Simulation summary

gas-phase formation of SiHCl2NHC(CH3)3 and HCl from SiHCl3 and (CH3)3CNH2 by protonolysis
functional: r2SCAN-D4//ωB97X-D3(BJ)
reaction enthalpy at 298 K: 19.0 kJ/mol

Al2O3-covered 4H-SiC(0001), O atom (bonded to 3 Al at 1.90 to 1.93 Å; 2.5 Å from the defect's centre; 2.1 Å into the amorphous Al2O3 from the interface at the C face (000-1) of 4H-SiC) at an O vacancy (charge 0; 2.1 Å into the amorphous Al2O3 from the interface at the C face (000-1) of 4H-SiC) in a stack
functional: r2SCAN ΔSCF on HSE06 geometries
remark: atoms' shifts narrowly missed their lab check; one small model of the interface
core-level O 1s binding-energy shift (relative to the same atom without the defect): -0.13 eV

hydroxylated m-HfO2(-111) slab with 2.3 singly coordinated and 2.3 bridge-bonded OH groups per nm² of surface, intact adsorbed Al(NMe2)3, coverage 0.76 per nm²
functional: r2SCAN on r2SCAN+rVV10 geometries
shift of the vacuum level by the adsorbate (relative to the adsorbate-free surface): -0.16 eV

gold interstitial in amorphous Al2O3, charge 0, mean over cells' lowest sites
functional: PBEsol on r2SCAN geometries
remark: not checked against measurements; a learned potential made the glass
solution energy (against bulk Au): 2.97 eV
solution energy (against a free Au atom): -0.76 eV

sapphire (aluminum(III) oxide), La incorporated on the Al sublattice paired with Y incorporated on the Al sublattice, charge +1, spin 1/2, about C1 symmetry, nucleus: La with 10 O at 2.15 to 3.01 Å, part of the defect, 4.1 Å from the atom with the most spin
functional: PBEsol on HSE06 geometries
remark: the isotropic part lacks core polarization
isotropic ¹³⁹La hyperfine coupling a: -6.73 MHz
axial ¹³⁹La hyperfine coupling b (A∥ = a + 2b): 72.2 MHz

alpha-quartz silicon(IV) oxide (P3_221, trigonal), Pb incorporated on the Si sublattice, charge -1, spin 1/2, about C1 symmetry, nucleus: O with 2 Si at 1.59 to 1.60 Å, 4.52 Å from the atom with the most spin
functional: r2SCAN on HSE06 geometries
quadrupole coupling eQVzz/h of ¹⁷O: -4.91 MHz
net spin on the atom (in its Voronoi cell): 0.011 electrons

3-layer stack of α-In2Se3-type Ga2Se3 (fourfold side up) in AcBbA BaCcB CbAaC stacking, sites lettered from the bottom, anions in capitals
functional: r2SCAN+rVV10
remark: not checked against measurements; rough, as the gap is nearly or fully closed
calculated band gap: 0.01 eV

H_i defect in amorphous In-Sn-Zn oxide, cation ratio In:Sn:Zn = 1:1:1, 150-atom sample no. 5
functional: HISS
remark: a learned potential made the glass; not checked against measurements
transition level below conduction band (+1/-1, between each charge's most stable site, counting only the hydride at -1): -0.72 eV
transition level below conduction band (+1/-1, between each charge's most stable site): -0.31 eV

oxidation of the Cd–Se bond in the CdSe cluster model Cd(OH)(H2O)2-SeH by H2O2 in aqueous solution, 3 further explicit waters, etchant at 1 mol/L, multistep oxidation
functional: ωB97M-V/C-PCM//B3LYP-D4
remark: this method missed its lab check; includes the metal's uptake of water; the metal may hold too few waters
Gibbs energy of the reactant complex relative to the separated reactants (25 °C): -23.8 kJ/mol
Gibbs energy of the first transition state relative to the separated reactants (Cd-O forms and 2 H transfers, 25 °C): 3.8 kJ/mol
Gibbs energy of the intermediate relative to the separated reactants (with the bond whole and a new group other than water on the metal, 25 °C): -18.8 kJ/mol
Gibbs energy of the product complex relative to the separated reactants (25 °C): -149.5 kJ/mol

(V_O + F) complex near the SiO2/4H-SiC interface, polar faces, 0.7 Å into the amorphous SiO2 from interface 2, the C face, (000-1), of 4H-SiC against SiO2
functional: HISS
remark: one site in one model; one charge is only metastable; its depth differs with its charge; the same calculation in HSE06 missed its lab check
transition level above valence band of 4H-SiC (+1/0): -0.08 eV

rutile titanium(IV) oxide (P4_2/mnm, tetragonal), Ta incorporated on the Ti sublattice, net spin 0 μB at charge +1 and 1 μB at charge 0
functional: DD-r2SCAN
remark: depends on the cell's size; the host also self-traps holes; such values missed their lab check
vertical emission energy if radiative (hole capture at charge 0): 2.37 eV

adsorbed SiH4 reacting with adsorbed Cl to give adsorbed SiH3 plus adsorbed HCl on the Si-terminated (10-12) surface of TaSi2 precovered with 9.2 Cl per nm², 1.53 nm² cell
functional: rev-vdW-DF2
remark: this method missed its lab check on clean surfaces' barriers; the surface itself rearranges; the layer rearranges into a higher form than its reference, and a lower one may exist; the layer has a lower arrangement that the search missed; the barrier may be too high, as the path starts above the reactants' lowest state; may include a further rebuilding of the surface; the layer is metastable; only an estimate, as no saddle converged
reverse activation barrier from the separately adsorbed products: 2.83 eV

RuTi (Pm-3m), Zr migration by the vacancy mechanism, on Ti's site, paired with a vacancy of Ti
functional: DFT-r2SCAN
remark: this method missed its lab check; an upper bound
activation energy of diffusion at a fixed vacancy concentration: 2.46 eV

4H-carborundum, Al incorporated on the Si sublattice paired with Ge incorporated on the Si sublattice, 4H polytype, charge 0, spin 1/2, on the hexagonal site of Si and the hexagonal site of Si, about C1 symmetry, nucleus: C with 3 Si at 1.88 Å and 1 Ge at 1.98 Å, 6.3 Å from the atom with the most spin
functional: DFT-HSE06
remark: probably depends on the cell's size
principal ¹³C hyperfine value (smallest in size): -2.77 MHz
principal ¹³C hyperfine value (middle in size): -2.87 MHz
principal ¹³C hyperfine value (largest in size): 24.9 MHz
core-polarization part of the isotropic ¹³C hyperfine coupling: -10.7 MHz

zirconium(IV) carbide (ZrC) (Fm-3m, cubic), Ni diffusion by exchange with a vacancy, on Zr's site, paired with a vacancy of Zr
functional: PBEsol on r2SCAN geometries
remark: the same calculation in r2SCAN missed its lab check; a lower path may be missing
activation energy of diffusion at a fixed vacancy concentration: 1.82 eV

wurtzite ZnO (P63mc), Te on O's site, net spin 0 μB at charge +2 and 1 μB at charge +1
functional: DFT-HSE06
remark: a lower electronic state was found; one vibration describes it poorly; such values missed their lab check
Huang Rhys factor (charge +2, from the geometry of charge +1): 35
effective phonon energy (charge +2, along the +2/+1 configuration coordinate): 35 meV
effective phonon energy (charge +1, along the +2/+1 configuration coordinate): 28 meV